formula & symmetry & theory & result & expt. \\
\hline
In$_{4}$Se$_{3}$S$_{2}$ & C2/m & r²SCAN+rVV10 & density 5.76 g/cm³; energy above competing phases 58 meV/atom; cohesive energy 3.39 eV/atom; states at Fermi level 0.22 per eV per atom & - \\
Li$_{2}$HfTiIr$_{2}$GeSi & R3m & r2SCAN & density 10.63 g/cm³; cohesive energy 5.46 eV/atom & - \\
Sm$_{3}$Bi$_{7}$ & Immm & r²SCAN+rVV10 & density 10.20 g/cm³; energy above competing phases 27 meV/atom; states at Fermi level 0.54 per eV per atom & - \\
Mg2GeS4 & Fd-3m & r²SCAN+rVV10 & density 3.06 g/cm³; energy above competing phases 103 meV/atom; cohesive energy 3.94 eV/atom & - \\
AcTaO$_{4}$ & P2$_{1}$/c & r2SCAN & density 9.13 g/cm³; energy above competing phases 13 meV/atom; cohesive energy 7.30 eV/atom & - \\
CrSiS3 & P-31m & r²SCAN+rVV10 & density 3.05 g/cm³; energy above competing phases 33 meV/atom; cohesive energy 4.38 eV/atom & - \\
half-Heusler TiCoSb & - & r2SCAN & density 7.57 g/cm³; energy above competing phases -280 meV/atom; cohesive energy 4.64 eV/atom & - \\
HfTiSn$_{2}$O$_{6}$ & R3m & r2SCAN & density 6.92 g/cm³; energy above competing phases 140 meV/atom; cohesive energy 6.02 eV/atom & - \\
PbTa2O6 & Pm & r2SCAN & density 8.79 g/cm³; energy above competing phases 20 meV/atom; cohesive energy 6.72 eV/atom & - \\
Zn$_{4}$In$_{15}$GaO$_{4}$N$_{16}$ & P1 & r²SCAN+rVV10 & density 6.71 g/cm³; energy above competing phases 28 meV/atom; cohesive energy 3.89 eV/atom & - \\
TaGeAs & Pnma & r2SCAN & density 10.72 g/cm³; energy above competing phases 79 meV/atom; cohesive energy 5.25 eV/atom; states at Fermi level 0.14 per eV per atom & - \\
Ba$_{2}$Pd & P$\bar{3}$m1 & r2SCAN & density 4.52 g/cm³; energy above competing phases -19 meV/atom; cohesive energy 3.18 eV/atom; states at Fermi level 0.46 per eV per atom & - \\
YSc$_{2}$O$_{4}$ & Cmcm & PBEsol & density 4.95 g/cm³; energy above competing phases 11 meV/atom; states at Fermi level 0.15 per eV per atom & - \\
PtSiP$_{4}$ & P2$_{1}$/c & r2SCAN & density 6.11 g/cm³; energy above competing phases 18 meV/atom; cohesive energy 4.44 eV/atom & - \\
Ba$_{5}$Bi$_{6}$O$_{18}$ & C2/m & r2SCAN & density 7.71 g/cm³; energy above competing phases 9 meV/atom; cohesive energy 4.42 eV/atom; states at Fermi level 0.10 per eV per atom & - \\
HfZrS6 & Pm & r²SCAN+rVV10 & density 4.64 g/cm³; energy above competing phases 0 meV/atom; cohesive energy 5.31 eV/atom & - \\
LiNbO3-type ZnTiO3 & R3c & r2SCAN & density 5.22 g/cm³; energy above competing phases 35 meV/atom; cohesive energy 5.56 eV/atom & ZnTiO3 (R-3): density = 5.16 g/cm³ \\
Ba$_{2}$CdNbO$_{6}$ & Fm$\bar{3}$m & r2SCAN & density 6.50 g/cm³; energy above competing phases 82 meV/atom; cohesive energy 5.44 eV/atom; states at Fermi level 0.35 per eV per atom & - \\
LiBO$_{2}$ & Pna2$_{1}$ & r2SCAN & density 2.88 g/cm³; energy above competing phases -27 meV/atom; cohesive energy 5.93 eV/atom & LiBO2 (phase not stated): density = 2.18 g/cm³ (298 K, monoclinic) \\
Ti$_{6}$V$_{4}$Fe$_{19}$Si$_{11}$ & P$\bar{4}$ & r2SCAN & density 6.77 g/cm³; energy above competing phases 76 meV/atom; cohesive energy 5.06 eV/atom; states at Fermi level 0.33 per eV per atom & - \\
Nb6InSb & Pm-3 & r2SCAN & density 8.87 g/cm³; energy above competing phases 21 meV/atom; cohesive energy 5.65 eV/atom; states at Fermi level 1.23 per eV per atom & - \\
Rb$_{5}$Na$_{2}$Er$_{3}$(IO$_{3}$)F$_{15}$ & P3m1 & r²SCAN+rVV10 & density 4.83 g/cm³; energy above competing phases 57 meV/atom & - \\
AlAsO$_{4}$ & I4$_{1}$md & r2SCAN & density 5.12 g/cm³; energy above competing phases 22 meV/atom; cohesive energy 5.12 eV/atom & AlAsO4 (P3121): density = 3.25 g/cm³ \\
MgGaSbSe & Pmn2$_{1}$ & r²SCAN+rVV10 & density 4.44 g/cm³; energy above competing phases 106 meV/atom; cohesive energy 3.32 eV/atom & - \\
As$_{2}$SeS$_{2}$ & C2/c & r²SCAN+rVV10 & density 3.76 g/cm³; energy above competing phases 33 meV/atom; cohesive energy 3.13 eV/atom & - \\
orthorhombic perovskite PrRhO$_{3}$ & - & r²SCAN+rVV10 & density 7.91 g/cm³; energy above competing phases -73 meV/atom & - \\
LiSr$_{2}$Ac$_{3}$Al$_{2}$Ta$_{2}$O$_{15}$ & R$\bar{3}$c & r2SCAN & density 8.22 g/cm³; energy above competing phases 25 meV/atom; cohesive energy 6.66 eV/atom & - \\
CdSb$_{2}$ & Pna2$_{1}$ & r2SCAN & density 5.47 g/cm³; energy above competing phases 1 meV/atom; cohesive energy 2.12 eV/atom & - \\
MnGeN$_{2}$ & I$\bar{4}$2d & r2SCAN & density 5.49 g/cm³; energy above competing phases -43 meV/atom; cohesive energy 4.56 eV/atom & MnGeN2 (MgGeN2 type, orthorhombic, Pna21): density = 5.388 g/cm³ (calculated from unit cell) \\
Tm$_{2}$ZrO$_{5}$ & C2/m & r²SCAN0 & density 7.05 g/cm³; energy above competing phases 66 meV/atom & - \\
Ti3AuN (titanium gold nitride) & Pm-3m, No. 221 & PBEsol & density 8.62 g/cm³; energy above competing phases -55 meV/atom; states at Fermi level 1.16 per eV per atom & - \\
half-Heusler TiNiSn & - & r2SCAN & density 7.27 g/cm³; energy above competing phases -144 meV/atom; cohesive energy 4.78 eV/atom & density = 7.14 g/cm³ (AgAsMg type, powder, X-ray density) \\